DFT results

## CH3C(C)CH2* → CH3C(C)CH* + H* on Ru(0001)
rev-vdW-DF2 results
remark: this method missed its lab check
activation barrier from the adsorbed reactant: 0.34 eV

## OH* → H* + O* on O-precovered Mo(110) (8.0 O atoms/nm²), 1.12 nm² of surface per periodic cell
RPBE//rev-vdW-DF2 results
remark: the layer rearranges into a higher form than its reference, and a lower one may exist
activation barrier from the adsorbed reactant: 1.18 eV
reverse activation barrier from the separately adsorbed products: 1.74 eV
energy of the transition state less that on the clean surface, both relative to the gas: 0.84 eV